{"compound": "a regular Si-O bond near the interface of orthorhombic Hf0.5Zr0.5O2(100) on amorphous SiO2", "system": "0.1 Å into the amorphous SiO2 from interface 2, total charge 0, reaction: among the atoms of Si-O + H2, a step that breaks Si-O and H-H and forms Zr-O, Si-H and O-H", "method": "HISS", "remark": "one path at one site in one model; a more direct path may be much lower; not checked against measurements", "relative energy of the transition state (zero: separated neutral site and H2 gas molecule) [eV]": 2.71}
{"compound": "amorphous SiO2 with 4.1 F per nm²", "system": "etch step (*O)2SiF2 + Cl2(g) → (*O)SiClF2 + *OCl (Cl2 breaking the Si-O back bond), at a site where one Si atom starts bonded to F at 1.56, F at 1.58, O at 1.60, O at 1.61 Å, 1.45 nm² cell", "method": "RPBE//r²SCAN+rVV10", "remark": "not checked against measurements; one patch of a glass that a learned potential made; one site of one small amorphous model; the surface is metastable, as it has a lower form", "adsorption energy E_ads prior to reaction, with negative values for exothermic adsorption [eV]": 0.38, "reaction energy with the separated reactants as the zero of energy [eV]": 1.34, "lowest reaction energy found among the sites, separated reactants to product [eV]": 1.96}
{"compound": "hydroxylated m-HfO2(-111) with 2.3 terminal and 2.3 bridging OH groups per nm²", "system": "band of the Hf-O stretch of OH bonded to two Hf (mixed with the bend of OH bonded to two Hf; one mode per cell) at the reacting site after the step O-H* + O-Hf(OH)3* → (O)2Hf(OH)2* + H2O (earlier: HfCl4 binds at O-H and loses Cl as HCl, then H2O replaces the grafted group's Cl with OH, releasing HCl (three times)), in-plane cell area of 1.3 nm²", "method": "r²SCAN+rVV10", "remark": "not checked against measurements; the product may have lower forms", "infrared intensity per cell for polarization perpendicular to the surface [km/mol]": 36}
{"compound": "Si(100)-(2×1):H, one H per surface dimer atom", "system": "reaction Si-H* + Sb(NMe2)3 → Si-Sb(NMe2)2* + HNMe2 (ligand exchange on a hydrogen-ended surface), A = 1.18 nm² per surface cell", "method": "r²SCAN+rVV10", "length of the newly formed Sb-Si bond in the product [angstrom]": 2.61}